Simulation summary

| compound | space group | system | method | remark | result | lab value |
|---|---|---|---|---|---|---|
| Ag3NbSe2Te2 | Fmm2 | - | r²SCAN | doubtful | m_h* (harmonic average over directions) 0.536 mₑ | - |
| BaGeAs2O8 | C2/m | -1.6% biaxial strain in the (001) plane | r²SCAN | - | strong-absorption onset (α = 10 μm⁻¹) 5.408 eV; reflectance R at λ = 589 nm 8.686 %; n(589 nm) 1.836; 589 nm extinction coefficient 0.000; n(193 nm) 2.231; 193 nm extinction coefficient 0.407 | - |
| magnesium tin bromide (MgSnBr₆) | R3̄, rhombohedral | - | HSE06 | - | volumetric mass density 4.428 g cm⁻³; average nearest-neighbor distance ⟨d_NN⟩ 2.640 angstrom; unit cell dimension a 6.690 angstrom; unit-cell edge length c 18.07 angstrom; mean distance d_avg of the 2 nearest atoms from the Br site 2.667 angstrom | - |
| SbN₃ | R3, rhombohedral | - | r²SCAN | - | computed minimum direct band gap 1.064 eV | - |
| barium hafnium telluride (Ba₄Hf₃Te₁₀) | I4/mmm, tetragonal | - | PBEsol | - | volume 35.2 Å³ per atom | - |
| In2Ga5P5Sb2 | R3m | at 1.5 GPa | SG4 | - | volume 23.3 Å³ per atom | - |
| Al₄GaNP₄ | Imm2, orthorhombic | -2% [001] uniaxial strain | GFN1-xTB (tight binding) | - | total energy per atom referenced to zero strain 1.561 meV atom⁻¹; uniaxial tensile stress (negative in compression) -1.245 GPa | - |
| indium telluride (In₃Te₄) | R3̄m, rhombohedral | -0.8% [11̄00] uniaxial strain | r2SCAN+D3(BJ) | - | unit cell dimension a 4.248 angstrom; unit-cell edge length c 41.34 angstrom; volumetric mass density 6.558 g cm⁻³; average nearest-neighbor distance ⟨d_NN⟩ 2.925 angstrom; minimum first-shell distance around Te 2.858 angstrom; d_max from Te to its first coordination shell 3.215 angstrom | unstrained In3Te4 (hR7, R-3m): a = 4.27, c = 40.9 Å |